DFT results

* magnesium- and zirconium-codoped wurtzite GaN, with 16.7% and 16.7% of cation sites occupied, respectively, (0001) layer, -2% biaxial strain, one quasi-random Ga$_{32}$Mg$_{8}$Zr$_{8}$N$_{48}$ structure, lowest polarization-inversion path found with no constraint on the path, 48 formula units: r2SCAN+rVV10 (remark: not checked against measurements) ΔE$_{sw}$ (switching barrier) 90.0 meV per formula unit
* polar orthorhombic (Pca21) HfO2 with uncompensated vacancies on 3.12% of the O sites, (001) film at -2% biaxial strain, Hf32O62 cell, uniform polarization reversal with the polar and spacer layers swapping roles: r2SCAN (remark: not checked against measurements) ΔE$_{sw}$ (switching barrier) 82.0 meV per formula unit, end-point energy difference of the switching path (final minus initial) at fixed dopant arrangement 11.2 meV per formula unit, P$_{sp}$ (half the switching charge along c) 58.9 μC/cm2